| Compound | Symmetry | System | Functional | Result |
|---|---|---|---|---|
| Mg5GaSn | P4/mmm | - | r2SCAN | small-sphere absorption in water over the 400–700 nm range 6.7 μm²/μm³; small-sphere absorption in water over the 700–1350 nm range 3.3 μm²/μm³ |
| MgZn4 | Cmcm | - | r2SCAN | closest Zn–Zn contact distance 2.51 Å; nearest-neighbour bond length d(Mg–Zn) 2.82 Å |
| Li4BiNiO6 | C2 | - | r2SCAN+U | b-axis hole effective mass 3.3 m_0; effective mass of holes in a direction inclined at 14° to [101] 3.5 m_0; effective mass of holes in a direction inclined at 13° to [10−1] 12 m_0 |
| Ca3NbAs3O | Pnma | - | r2SCAN | main component Vzz of the EFG tensor at Nb -5.69 ×10²¹ V/m²; Nb-site field-gradient asymmetry parameter 0.28; absolute value of the nuclear quadrupole coupling constant of niobium 44.0 MHz; highest ν_NQR(Nb) 7.29 MHz; main component Vzz of the EFG tensor at O 0.30 ×10²¹ V/m²; O-site field-gradient asymmetry parameter 0.39 |
| Sr5Au2In | I4/mcm | - | r2SCAN | atomic volume 35 A^3/atom |
| Co2SbTe3 | Pm | - | HSE06 | calculated band-gap energy 0.0 eV |
| BaNi(PO4)2 | P-3 | - | r2SCAN+U | average net Bader charge per Ba atom 1.71 e; average net Bader charge per Ni atom 1.69 e; average net Bader charge per P atom 3.86 e; average net Bader charge per O atom -1.39 e |
| HfMnSb | Pnma | - | r2SCAN | net spin moment 0.0 μ_B/atom |
| SrMg2Sn | P4/nmm | - | r2SCAN | nearest-neighbour bond length d(Mg–Sn) 2.94 Å; nearest-neighbour bond length d(Sr–Sn) 3.44 Å |
| Cu2GaAl | Pmmn | - | r2SCAN | ε2 at 3 eV excluding the intraband (Drude) term 16; ε2 at 5 eV excluding the intraband (Drude) term 7.0 |
| BiTa3O9 | P21/m | - | r2SCAN | B0 120 GPa |
| SrYSe2F | P4/nmm | - | r2SCAN | energy above hull (E_hull) 93 meV/atom; cohesive energy 5.17 eV/atom; mass per unit volume 4.83 g/cc |
| Sc6RhPd5 | Cmmm | - | r2SCAN | width of the energy range where the principal components of Re ε differ in sign 0.00 eV; ⟨ε2^inter⟩ (800–2500 nm) 13 |
| NbNi5Ga4 | P4/mmm | - | r2SCAN | plasma frequency 5.95 eV; vF,rms 5.61 ×10⁵ m/s; ρ·λ 8.12 ×10⁻¹⁶ Ω m²; ωp,min 4.75 eV; ħω_p (max) 6.46 eV; resistivity × MFP along the best axis 6.89 ×10⁻¹⁶ Ω m² |
| HfV3C2As2 | P3m1 | - | r2SCAN | B0 203 GPa |
| RbHTeOF4 | C2/c | - | r2SCAN | B0 19 GPa |
| MnPd4In | C2/m | - | r2SCAN | nearest-neighbour bond length d(Mn–Pd) 2.73 Å; nearest-neighbour bond length d(Pd–In) 2.77 Å |
| KDySiS4 | P21 | - | r2SCAN | average atomic basin volume of potassium from Bader analysis 22.2 Å^3; average atomic basin volume of dysprosium from Bader analysis 15.8 Å^3; average atomic basin volume of silicon from Bader analysis 5.3 Å^3; average atomic basin volume of sulfur from Bader analysis 32.4 Å^3 |
| K3AmF8 | I4/mmm | - | r2SCAN | VB effective density of states at 300 K 7.8e+20 per cm³; E(VB) − E(VB−1) in the spin channel of the valence-band maximum 0.53 eV; ΔE to VB top of opposite spin 0.63 eV |
| Sr2Ca2CuCo3O12 | Pm | - | r2SCAN+U | atomic volume 11 A^3/atom |
| Y2RhIr3 | R-3m | - | r2SCAN | (ρλ)_max (worst transport axis) 24.0 ×10⁻¹⁶ Ω m² |
| AuHf4S8 | F-43m | - | r2SCAN | ε2 at 0.5 eV excluding the intraband (Drude) term 0.91; ε2 at 0.75 eV excluding the intraband (Drude) term 0.38; ε2 at 1 eV excluding the intraband (Drude) term 0.66; ε2 at 1.25 eV excluding the intraband (Drude) term 0.86; ε2 at 1.5 eV excluding the intraband (Drude) term 1.1; ε2 at 2 eV excluding the intraband (Drude) term 1.5 |
| ScNb3Se6 | P63/mcm | - | r2SCAN | electron DOS mass mde 1.1 m_0; effective density of states in the conduction band at 300 K 2.9e+19 per cm³; energy offset of the second conduction band from the first 0.38 eV; effective hole mass 0.40 m_0; mdh* 0.38 m_0; VB effective density of states at 300 K 5.9e+18 per cm³ |
| La2Pd4SnP3 | P-4m2 | - | r2SCAN | atomic volume 19 A^3/atom |
| BaAg2ZrS4 | I222 | - | r2SCAN+rVV10 | energy above hull (E_hull) 71 meV/atom; cohesive energy 4.68 eV/atom; mass per unit volume 4.81 g/cc |
| La3Ir2Sn4 | C2/m | - | r2SCAN | occupation n_5s per Sn atom 1.4; normalized first moment of the occupied Sn 5s projected density of states about EF -7.58 eV; occupation n_5p per Sn atom 2.7; normalized first moment of the occupied Sn 5p projected density of states about EF -2.61 eV |
| La2Ir4SbAs3 | P-4m2 | 121Sb Mössbauer spectrum | r2SCAN | antimony isomer shift referenced to InSb 1.56 mm/s; Mössbauer quadrupole coupling of antimony 5.62 mm/s; main component Vzz of the EFG tensor at Sb -12.8 ×10²¹ V/m²; Sb-site field-gradient asymmetry parameter 0.00 |
| Ba2Au6GeSi | C2/m | - | r2SCAN | B0 70 GPa |
| tripotassium hydrogen diselenate | C2/c | - | r2SCAN | ΔEf -1.4 eV/atom |
| Zr2Rh4Ir2B | I4/mmm | - | r2SCAN | B0 256 GPa |
| Mn2Al3Si2 | Cm | - | r2SCAN | atomic volume 13 A^3/atom |
| Pt2CoAl | I4/mmm | - | r2SCAN | plasma frequency 5.59 eV; vF,rms 8.23 ×10⁵ m/s; ρ·λ 14.6 ×10⁻¹⁶ Ω m²; ωp,min 4.81 eV; ħω_p (max) 6.88 eV; resistivity × MFP along the best axis 9.43 ×10⁻¹⁶ Ω m² |